Calculated properties

Crystal  Space group  System  Method  Remark  Result
a-GaZnO (Ga:Zn = 1:1)  -  H atom (neighbours Ga at 1.60 Å (which has 3 O), Ga at 1.97 Å (4 O); nearest O at 2.30 and 2.52 Å) at an O vacancy holding one H (charge 0; as H on metal; the missing O was bonded to 3 Ga; nearest metals Ga at 1.8 Å, Ga at 1.9 Å, Ga at 2.3 Å, Zn at 3.1 Å and Zn at 3.2 Å)  LAK on r2SCAN geometries  not checked against measurements; a learned potential made the glass; this form is never the stable one in HSE06  Fermi contact term of the ¹H hyperfine interaction 5.7 MHz; ¹H HFCC (smallest-magnitude principal component) 3.7 MHz; middle eigenvalue of the ¹H hyperfine matrix (ordered by magnitude) 4.7 MHz; largest-magnitude eigenvalue of the ¹H hyperfine matrix 8.8 MHz
adsorbate-free Co (0001) facet  -  surface Co atom (bonded to 9 Co, and to Cl of the adsorbate; 0.1 Å above the adsorbate-free surface's top heavy atom; one of 6 alike) beside reacted BCl3 (split into BCl (on Co) and 2 × Cl (on Co)), adsorption density 1.19 nm⁻²  PBEsol ΔSCF on r2SCAN+rVV10 geometries  its lab check passed, but had no case like this; other products may be lower; about the mean of a spin-split line  Co 2p3/2 CLS relative to the substrate component -0.20 eV
Al on Zr's site in a stack of monoclinic ZrO2(010) between TiN(001) electrodes with 5.5 more O per nm²  -  5.9 Å from the electrode's outer plane at interface 1, in the monoclinic ZrO2, at a site bonded to 7 O, 9.2×10¹³ per cm²  LAK  one site in one model  charge state of the defect when the electrode sets the Fermi level -1 e; Bader electron transfer from the defect to the electrode -0.38; Bader effective charge of the Al atom (negative = electrons gained) 2.60 e
the reaction Ti(NH2)Cl4* → Ti(NH2)Cl3* + Cl* on N/Ti-terminated TiN(100)  -  -  harmonic transition-state theory on RPBE//rev-vdW-DF2  -  log10 kf(200 °C) in s⁻¹ 5.6; log10 kf(300 °C) in s⁻¹ 6.9; log10 kf(400 °C) in s⁻¹ 7.8; log10 kb (s⁻¹ per site, unit coverages) at 300 °C 0.5
Si-I  -  lattice vacancy (VSi), minimum-energy configuration at every charge state  HSE  the spin is unsure  (+/0) level relative to the valence band maximum 0.11 eV; pressure coefficient of the (+1/0) transition level relative to the valence band maximum -87 meV/GPa; pressure coefficient of the energy separation from the (+1/0) level up to the CBM 69 meV/GPa
Σ43 (335)[1-10] symmetric tilt grain boundary in fcc Ir  -  -  GGA-PBEsol  the same calculation in r2SCAN missed its lab check; may depend on the cell's size  interfacial energy of the grain boundary 1.533 J m⁻²
cubic In₂O₃  -  oxygen divacancy (VO–VO), total magnetic moment 1 μB for q = +3 and 0 μB for q = +2, metastable configuration at q = +3  HSE  one charge is never the lowest (negative U); the pair isn't bound at some charges  (3+/2+) level relative to the valence band maximum 1.26 eV; (3+/2+) level's depth below the conduction band minimum 1.35 eV
slab model of the monoclinic HfO₂ (1̄11) surface (P21/c, free-standing, 6 cation layers)  -  bare, doped with 1 Al for Hf and 1 F for O per 44 Å² cell, dopants in the second cation layer  r2SCAN+rVV10  not checked against measurements  site-averaged aluminum effective coordination number 5.1; average Al bond length 1.910 angstrom; average Bader charge on the aluminum atoms 2.52 e; mean number of cations bound to F 3; average F bond length 2.240 angstrom; average Bader charge on the fluorine atoms -0.82 e
amorphous Al₂O₃ surface bearing 7.2 OH groups per nm²  -  reaction MoF6 → MoF5* + F* at a full inhibitor layer of ethanol (bound by EtOH + OH* → C2H5O* + H2O; 5.4 per nm²), less one molecule per cell,, lateral cell area 1.11 nm², under 10 Pa of gas  transition-state theory on optB88-vdW//r2SCAN+rVV10  not checked against measurements; one patch of a glass that a learned potential made; the slab has a lower form; with estimated vibrations  decadic logarithm of the rate coefficient in s⁻¹ for reaction out of the adsorbed state at 400 °C 2.0
gas-phase dissociative ionization e⁻ + AlCl2(dmp) → AlCl(dmp) + Cl⁺ + 2 e⁻  -  dmp: 3-dimethylaminopropyl  ωB97M-V//ωB97X-D3(BJ)  not checked against measurements  thermodynamic threshold energy at 0 K 18.54 eV
bare (0001) face of ruthenium  -  trihydrido(trimethylamine)aluminium adsorbed on a full inhibitor layer of aniline (bound by aniline → C6H6N* + ½ H2; 1.9 per nm²), lateral cell area: 1.57 nm²  rev-vdW-DF2//r2SCAN+rVV10  not checked against measurements  E_ads of the molecule (negative = bound) -3.23 eV
the gas-phase dissociative electron attachment e⁻ + Si(OMe)3(OEt) → Si(OMe)2(OEt) + OCH3⁻  -  -  ωB97M-V//ωB97X-D3(BJ)  not checked against measurements  thermodynamic threshold energy at 0 K 3.90 eV
GaAl₇N₈  Cm, No. 8  substitutional Si on the Ga site (SiGa), alloy with ordered site occupancies  DD-RSH-CAM  this method missed its lab check  upper limit of the stable charge-state range 1 e; q_min (lowest stable charge state) 0.00 e
silanol-terminated SiO₂ (α-cristobalite, (101) face) with 4.9 single ≡Si–OH sites per nm²  -  N atom (in C10H26HfN3; bonded to 2 C and Hf; one of 2 alike) of the adsorbed product of the step O-Hf(NEt2)3* → O-Hf(NHEt)(NEt2)2* + CH2=CH2 (earlier: Hf(NEt2)4 binds at O-H and loses NEt2 as HNEt2), adsorption density 0.61 nm⁻²  PBEsol ΔSCF on r2SCAN+rVV10 geometries  not checked against measurements; the product may have lower forms  core-level N 1s binding-energy shift (relative to N bonded to 2 C and Hf in gaseous Hf(NEt2)4) 0.20 eV
4H-SiC  P6₃mc, No. 186  Cl–O defect pair (Cl(C)–Oᵢ), 4H polytype, charge 0, spin 1/2, on the quasi-cubic site of C, about Cs symmetry, nucleus: Si with 4 C at 1.90 to 1.91 Å, 3.38 Å from the atom with the most spin  DD-PBE0 on HSE06 geometries  -  spin density integrated over the atom's Voronoi cell 0.017 electrons
vacancy-compensated Sr-doped HfO₂ (monoclinic, P21/c) with 9.38% Sr on cation sites and 4.69% vacancies on O sites  -  fully relaxed, single Hf₂₉Sr₃O₆₁ SQS  GGA-PBEsol  not checked against measurements  mean high-frequency relative permittivity 4.76